formula & system & theory & mean bond length from Bi to the ligand's O on N [Å] & mean bond length from Bi to water [Å] & number of hydrogen bonds donated to the outer waters & number of hydrogen bonds accepted from the outer waters \\
\hline
[Bi(NH$_{2}$OH)(H$_{2}$O)$_{7}$]³⁺(aq) & dodecahedral, singlet, ligand bound by 1 O on N, protonated at amine N; ligand, in any protonation state: hydroxylamine & B3LYP-D4/C-PCM with 12 explicit outer waters & 2.250 & 2.591 & 16 & 5 \\